Calculated properties

Formula & Space group & System & Theory & Result \\
\hline
cubic GaPtNb & F-43m, no. 216 & ε_[001] = -1%, uniaxial & DFT (PBEsol) & energy relative to the unstrained cell 0.847 meV/atom; uniaxial stress, positive in tension -1.388 GPa \\
half-Heusler ScPdSb & F-43m & +0.5% biaxial strain in the (001) plane & DFT (PBEsol) & energy relative to the unstrained cell 0.487 meV/atom; mean in-plane stress, positive in tension 0.798 GPa \\
rhombohedral CdHg$_{4}$SeTe$_{4}$ & R3m, no. 160 & shear strain of +2.4% between the [11-20] and [0001] directions & Stillinger-Weber (force field) & energy relative to the unstrained cell 0.846 meV/atom; shear stress 0.349 GPa \\
orthorhombic ordered Mg$_{0.75}$Zn$_{0.25}$Se & Amm2, no. 38 & (010) plane strained biaxially by +2% & DFT (r2SCAN) & energy relative to the unstrained cell 5.156 meV/atom; mean in-plane stress, positive in tension 1.543 GPa \\
Ru2CoAl4 & R-3m & -2% uniaxial strain along [11-20] & PET-OMat-S (machine-learned potential) & energy relative to the unstrained cell 2.946 meV/atom; uniaxial stress, positive in tension -3.130 GPa \\
rutile GeO$_{2}$ & - & (110) plane strained biaxially by -1.5% & OFR2 & energy relative to the unstrained cell 9.293 meV/atom; mean in-plane stress, positive in tension -10.46 GPa \\
rhombohedral TaScMg$_{2}$O$_{6}$ & R3, no. 146 & (0001) plane strained biaxially by +1.5% & r2SCAN+rVV10 & energy relative to the unstrained cell 5.539 meV/atom; mean in-plane stress, positive in tension 5.348 GPa \\
monoclinic Ga$_{3}$In$_{3}$Sb$_{2}$P$_{4}$ & Cm, no. 8 & (001) plane strained biaxially by +0.8% & DFT (r2SCAN) & energy relative to the unstrained cell 1.197 meV/atom; mean in-plane stress, positive in tension 0.927 GPa \\
delta-GaSe & P63mc & +2% uniaxial strain along [11-20] & r2SCAN+D3(BJ) & energy relative to the unstrained cell 2.782 meV/atom; uniaxial stress, positive in tension 1.787 GPa \\
rhombohedral CrSbF$_{6}$ & R-3, no. 148 & shear strain of +3% between the [1-100] and [0001] directions & PET-OMat-S (machine-learned potential) & energy relative to the unstrained cell 1.036 meV/atom; shear stress 0.814 GPa \\
rhombohedral Al$_{4}$PAs$_{2}$Sb & R3m, no. 160 & +3% [0001] uniaxial strain, lateral dimensions fixed & PET-MAD-S 1.6 (machine-learned potential) & energy relative to the unstrained cell 8.587 meV/atom; uniaxial stress, positive in tension 3.817 GPa \\
rhombohedral Zn$_{3}$Hg$_{2}$S$_{2}$Te$_{3}$ & R3m, no. 160 & (10-10) plane strained biaxially by -1% & Stillinger-Weber (force field) & energy relative to the unstrained cell 1.659 meV/atom; mean in-plane stress, positive in tension -1.012 GPa \\